{"formula": "Cs2PdCd6", "sg": "P-3m1", "xc": "r2SCAN meta-GGA", "magnetization M [μB/atom]": 0.0}
{"formula": "silver aluminium sulfide", "sg": "P3m1", "xc": "r2SCAN+rVV10", "magnetization M [μB/atom]": 0.0}